{"formula": "rhombohedral In₂NP", "sg": "R3m", "case": "(0001) biaxial strain, ε = +1%", "xc": "GGA-PBE", "volume [Å³ per atom]": 21.3}
{"formula": "Li5AgCl6", "sg": "C2/m", "xc": "vdW-DF-C09", "remark": "doubtful: it includes the strain energy of another functional's geometry", "formation energy [eV per atom]": -1.96}
{"formula": "rutile TiO₂", "case": "[110], [001] shear strain component = +5.4%", "xc": "GGA-PBEsol", "hole mass (harmonic mean over directions) [m_e]": 3.446, "energy relative to the unstrained cell [meV/atom]": 11.14, "shear stress [GPa]": 6.411, "lab value": "unstrained TiO2 (anatase, I41/amd): hole mass = 0.8 m_e"}
{"formula": "orthorhombic TaVCN", "sg": "Pmm2", "case": "-1.5% strain applied along the [100] axis", "xc": "PBE+rVV10L", "density of states within about 0.2 eV of the Fermi level [states/eV per atom]": 0.664}